Calculated properties

one Zn adatom at the triangular-microfaceted B step of the Rh(111) surface / transition-state theory on RPBE with PBEsol's prefactor (remark: the same calculation in r2SCAN+rVV10 missed its lab check on barriers) / rate per path of hopping along the step's foot (25 °C): 3.5e+07 s⁻¹ / rate per path of hopping along the step's foot (100 °C): 3.2e+08 s⁻¹ / rate per path of hopping along the step's foot (250 °C): 4e+09 s⁻¹ / rate per path of hopping along the step's foot (400 °C): 1.6e+10 s⁻¹
O vacancy with added N near the SiO<sub>2</sub>/GaN(1-100) interface, 0.7 Å into the a-SiO<sub>2</sub> from interface 1 / DFT-HSE06 (remark: one site in one model; this method missed its lab check) / isotropic N-14 hyperfine coupling of the atom with the most spin (charge state 0): 34.5 MHz
amorphous Ga-Zn mixed oxide with a molar Ga-to-Zn ratio of 1:2, O atom (bonded to 1 Ga and 2 Zn; 3.57 Å from the defect) at interstitial H (charge +1; as a hydroxyl; nearest metals Zn at 2.4 Å, Zn at 2.5 Å, Zn at 2.6 Å, Zn at 3.2 Å and Zn at 3.2 Å) / DFT-r2SCAN (remark: such values missed their lab check; a learned potential made the glass) / quadrupole coupling C_Q of ¹⁷O: -3.47 MHz / field-gradient asymmetry η: 0.69
thermal ALD of Ru on Ru(10-15) using Ru(DMPD)(EtCp) followed by O<sub>2</sub>, doses: 10 Pa for 2 s then 100 Pa for 10 s, with 5 s purges, dmpd: 2,4-dimethylpentadienyl / a mean-field microkinetic model on RPBE//rev-vdW-DF2 (worse than guessing on published processes) (remark: this model missed its lab check; every site acts as a step edge in the model; the precursor already loosens a ligand as it lands; the model has no sink for the precursor's carbon, so any that stays limits growth; no sign that the precursor is stable; saturation is unsure, as dense layers rebuild the surface; near this end, etching may be this functional's error) / highest temperature of the ALD window (scanned from 50 to 400 °C): 225 °C
dissociation of adsorbed Al(N(CH<sub>3</sub>)<sub>2</sub>)3 into Al(N(CH<sub>3</sub>)<sub>2</sub>)2* plus N(CH<sub>3</sub>)<sub>2</sub>* on mixed Al/Ni-terminated NiAl(110) preloaded with 3.7 PF<sub>3</sub> per square nanometre, periodic surface cell of 1.64 square nanometres / harmonic transition-state theory on r²SCAN+rVV10//rev-vdW-DF2 (remark: the same calculation in rev-vdW-DF2 missed its lab check on clean surfaces' barriers; the layer rearranges into a higher form than its reference, and a lower one may exist; may be too fast, as any rise to the separated fragments isn't counted) / log10 of the forward rate constant in s⁻¹ (200 °C): 3.6 / log10 of the forward rate constant in s⁻¹ (300 °C): 5.2 / log10 of the forward rate constant in s⁻¹ (400 °C): 6.4
gas-phase reaction MoH2Cp2 + Si(OCH3)(OSiH3)3 → MoH(OSi(OSiH3)3)Cp2 + CH4, second reactant: a molecular model of a methoxy group; surface modeled: silica / ωB97X-D3(BJ) / transition-state entropy at 298 K and 1 bar (relative to the separated reactants, singlet path, step 2 of 2): -200.7 J/(mol K) / zero-point contribution to the transition-state enthalpy (relative to the separated reactants, singlet path, step 2 of 2): 3.2 kJ/mol
bare rutile SnO2(110), ordered monolayer of the phosphonic acid C11H25O3P (R-PO(OH)2 → RPO3H* + H*, R = undecyl, H* on a surface anion), 2.33 molecules per nm², 1 per cell / rev-vdW-DF2 (remark: sensitive to the slab's thickness; protons moved, so the layer isn't quite the equation's product) / number of gauche bonds in the tails: 0 per cell / mean number of bonds to the surface: 2 per molecule / mean bond length from the molecule's O to the surface's Sn: 2.06 Å
amorphous In-Ga-Zn-O (In:Ga:Zn = 4:1:1), O atom (bonded to 3 In at 2.03 to 2.13 Å) (the lower in coupling of 2 such), defect-free quenched configuration #7 / DFT-r2SCAN (remark: such values missed their lab check; a learned potential made the glass) / quadrupole coupling C_Q of ¹⁷O: 5.30 MHz / field-gradient asymmetry η: 0.50
amorphous In-Zn mixed oxide with a molar In-to-Zn ratio of 1:3, Zn atom (bonded to 4 O; 2.99 Å from the defect) at an O vacancy holding one H (charge -1; as H on metal; the missing O was bonded to 1 In and 3 Zn; nearest metals In at 1.5 Å, Zn at 1.8 Å, Zn at 1.9 Å, Zn at 2.2 Å and In at 3.3 Å) / HSE06 on r²SCAN geometries (remark: such values missed their lab check; a learned potential made the glass; it may ionize in a larger cell; metals trap two of the electrons, and in HSE06 such forms are almost never as stable as charge +1) / quadrupole coupling C_Q of ⁶⁷Zn: -28.1 MHz
silicon, Co–Zn complex (Co<sub>i</sub>–Zn<sub>Si</sub>), charge 0, spin 1/2, about Cs symmetry, nucleus: Si with 3 Si at 2.33 to 2.35 Å, 1 Co at 2.59 Å and 1 Zn at 2.60 Å, 2.59 Å from the atom with the most spin / r²SCAN on HSE06 geometries (remark: the ground state is unsure; may be spin-contaminated; the isotropic part lacks core polarization) / isotropic ²⁹Si hyperfine coupling a: 41.7 MHz / axial ²⁹Si hyperfine coupling b (A∥ = a + 2b): 21.6 MHz
amorphous Al<sub>2</sub>O<sub>3</sub> film with TaN(001) top and bottom electrodes and 4.8 × 10¹⁴ cm⁻² of extra oxygen, O atom (bonded to 2 Al at 1.72 to 1.74 Å and 1 La at 2.36 Å; bonded to the added La; 2.8 Å into the amorphous Al2O3 from the electrode's outer plane) at La on Ta's site (0.8 Å outside the electrode's outer plane) in a stack / r²SCAN ΔSCF (remark: atoms' shifts narrowly missed their lab check; one small model of the interface; the stack has a lower, rebuilt form; includes a wider rearrangement of the stack; atoms move off their sites; the shift's zero is unsure by a few tenths of an eV) / core-level O 1s binding-energy shift (relative to the mean line 3 to 5.5 Å from the metal in the amorphous Al2O3 without the defect): -0.75 eV
reaction TaI<sub>5</sub>* → TaI<sub>4</sub>* + I* on Al-terminated Al<sub>3</sub>Ta(110) precovered with 5.7 I per nm², periodic surface cell of 1.4 square nanometres / r²SCAN+rVV10//rev-vdW-DF2 (remark: the same calculation in rev-vdW-DF2 missed its lab check on clean surfaces' barriers; the layer rearranges into a higher form than its reference, and a lower one may exist; any barrier to entering the layer is left out; no saddle was found on the path) / energy of the proposed path's top relative to the gas-phase reactant: -0.14 eV
Fe substituting for Mo next to O substituting for S in free-standing single-layer 2H-MoS<sub>2</sub> / DFT-HSE06 (remark: such sites, shapes and spins missed their lab check) / distance from the O atom to its nearest neighbour, Mo (charge 0): 2.00 Å / Bader charge of the O atom (charge 0): -1.09 e / distance from the Fe atom to its nearest neighbour, O (charge -1): 2.09 Å / Bader charge of the Fe atom (charge -1): 1.25 e / distance from the O atom to its nearest neighbour, Mo (charge -1): 2.00 Å / Bader charge of the O atom (charge -1): -1.10 e
amorphous In-Ga mixed oxide with a molar In-to-Ga ratio of 2:1, In atom (bonded to 6 O at 2.13 to 2.24 Å), defect-free quenched configuration #5 / HSE06 on r²SCAN geometries (remark: such values missed their lab check, which had only other elements; a learned potential made the glass) / quadrupole coupling C_Q of ¹¹⁵In: -163 MHz
trimolybdenum silicide [Pm-3n, cubic], P interstitial defect (P<sub>i</sub>), a further low-energy site, P surrounded by 1 Si and 5 Mo, offset 1.42 Å from the closest undisplaced Si position / RPBE on rescaled r²SCAN geometries (remark: not checked against measurements) / relative energy (above r2SCAN's most stable site, which has P next to 1 Si and 3 Mo, host Si displaced off the lattice sites; without zero-point energy): -0.01 eV
ZrB2 [P6/mmm], V migration by the interstitial mechanism / DFT-r2SCAN (remark: not checked against measurements) / migration barrier (within the (001) plane): 1.09 eV / migration barrier (in all three dimensions): 1.22 eV